formula, system, method, remark, result
oxygen vacancy with incorporated fluorine near the interface between amorphous Al2O3 and the amorphous InGaZn4O7 beneath it, "0.7 Å deep in a-Al2O3, measured from interface 1", r²SCAN, one site in one model; includes a wider rearrangement of the stack; a lower structure may be missing; not checked against measurements, binding energy (positive if bound) relative to interstitial F 3.7 Å into the amorphous Al2O3 (Fermi level at the VBM of amorphous InGaZn4O7) 1.66 eV; binding energy (positive if bound) relative to interstitial F 3.7 Å into the amorphous Al2O3 (Fermi level at mid-gap of amorphous InGaZn4O7) 1.66 eV; binding energy (positive if bound) relative to interstitial F 3.7 Å into the amorphous Al2O3 (Fermi level at the CBM of amorphous InGaZn4O7) 1.66 eV
isolated GaN(10-10) slab of 6 cation planes built from the P6_3mc wurtzite phase, "2×1 slab, coverage of 1 H2O per 33 Å² on each face", LDA on r2SCAN+rVV10 geometries, the same calculation in r2SCAN+rVV10 missed its lab check, "surface energy (mean of both faces, relative to the crystal and free H2O at 0 K) 0.66 J/m²; energy change from the bare film (per H2O taken up, negative if favorable) -2.595 eV"
clean Ru(0001) surface, "reaction Ru(tmm)(CO)3 → C7H5O3Ru* + H* (by C-H scission; Ru(tmm)(CO)3 = tricarbonyl(trimethylenemethane)ruthenium) at a full inhibitor layer of HCOOH (bound by HCOOH → CHO2* + ½ H2; 7.6 per nm²), 1.57 nm² surface unit cell", rev-vdW-DF2//r2SCAN+rVV10, "not checked against measurements; a higher saddle may lie on the way; an unconfirmed saddle; the inhibitors move aside, over an unknown barrier", "transition-state energy (relative to the separated reactants) 2.70 eV; activation barrier (from the adsorbed state) 3.20 eV; shift of the transition-state energy by the inhibitor (inhibited less uninhibited surface, each at its best site) 5.74 eV"
Co lattice-matched in-plane to an Rh(111) substrate, 2 atomic layers thick, r2SCAN+rVV10, the slab's magnetism may be an artefact, work function 4.49 eV; shortest distance from the first layer to substrate Rh 2.57 Å; Bader charge per atom of the first layer 0.19 e; magnitude of the top layer's Hirshfeld spin moment per atom 1.95 μB; top layer's d-band centre relative to the Fermi level -1.72 eV
rutile TiO2, "(111) film at 50% of the full misfit strain on RhO2, space group C2/m, ideal rutile axes with a ≤ b, single domain, T = 0 K, constant strain", r2SCAN+rVV10 with PBEsol's Born charges and ε∞, this method missed its lab check; its symmetry isn't settled; undoped rutile TiO2 comes out much too soft, mean static permittivity 252; static permittivity normal to the film 303; static permittivity along a 195; static permittivity along b 195; static permittivity along c 366
gas-phase reaction SiH3N(C(CH3)(NCH3))(CH3) → SiH3NC(CH3)(NCH3) + CH3, -, ωB97M-V//PBE0-D3(BJ), "not checked against measurements; a species has a lower, rearranged form", reaction enthalpy at 298 K 348.1 kJ/mol
"aqueous cleavage of the Si-N bond of SiF-NH at a corner of the cage Si4(NH)6, whose other corners bear H (a cluster model of silicon nitride) by water", "associative pathway in pure water, 3 extra explicit H2O", LC-ωPBE-D3(BJ)/SMD//B3LYP-D4, this method missed its lab check; the change with temperature is unreliable; ωB97M-V's Si-N barriers are far below those from measured etch rates, "log10 of the Eyring rate per bond in s⁻¹ (80 °C, in pure water) 1.2; log10 of the Eyring rate per bond in s⁻¹ (160 °C, in pure water) 1.7"
bare Cu(111), "reaction Hf(NMe2)4 → C8H23HfN4* + H* (by C-H scission; Hf(NMe2)4 = tetrakis(dimethylamido)hafnium) at a full inhibitor layer of iodoethane (bound by EtI → C2H5* + I*; 2.7 per nm²), less one molecule per cell,, 1.48 nm² cell", rev-vdW-DF2//r2SCAN+rVV10, not checked against measurements; an unconfirmed saddle, transition-state energy (relative to the separated reactants) -0.19 eV; activation barrier (from the adsorbed state) 0.72 eV
"intermediate of the Al(OH)2(H2O)-NHAl(OH)2(H2O) + HF reaction (AlN cluster model, Al–N cleavage, in water)", "3 further explicit waters, etchant at 1 mol/L, a path on which the metal first binds the new group; at this point: with the bond whole and a new group other than water on the metal", ωB97M-V/SMD//B3LYP-D4, -, Al-N Wiberg bond order (bond to the leaving group) 0.45; intrinsic atomic orbital charge on the central Al 1.58 e; intrinsic atomic orbital charge on the leaving N -1.06 e; Al-F Wiberg bond order (new bond) 0.56
baddeleyite-type HfO2, "vacancy on the O sublattice complexed with an Al-for-Hf substitution, charge 0, spin 1/2, on the O site with 3 Hf at a mean 2.08 Å, about C1 symmetry, nucleus: Hf with 6 O at 2.03 to 2.22 Å, with the most spin", DD-PBE0 on HSE06 geometries, "hardly checked against measurements for such a metal; the orbital term is left out, and may be large; the isotropic part lacks core polarization", isotropic ¹⁷⁷Hf hyperfine coupling a 208 MHz; axial ¹⁷⁷Hf hyperfine coupling b (A∥ = a + 2b) 14.1 MHz
gas-phase dissociation HfCp2Br2 → HfCp2Br + Br, -, B2GP-PLYP-D3(BJ)//ωB97X-D3(BJ), not checked against measurements, bond dissociation energy at 0 K 4.10 eV
dimerized Si(100)-(2×1) surface saturated with one Cl atom per dimer atom, "reaction Cl* + Ge2H6 → H* + GeH2(GeH3)Cl, 1.18 nm² surface unit cell", ωB97M-V//r2SCAN+rVV10 with a CCSD(T) cluster correction, not checked against measurements, reaction energy (from the separated reactants to the adsorbed products) -0.04 eV; reaction energy (from the separated reactants to the separated products) 0.23 eV; desorption energy of the gaseous product 0.26 eV